DFT results

Ba2ZnBiSb in Ima2 was studied in LDA (VWN) (remark: doubtful: it includes the strain energy of another functional's geometry), where its E<sub>mix</sub> (ref. Ba<sub>2</sub>ZnBi<sub>2</sub> and Ba<sub>2</sub>ZnSb<sub>2</sub>, both Ibam) equals 1.853 meV per atom.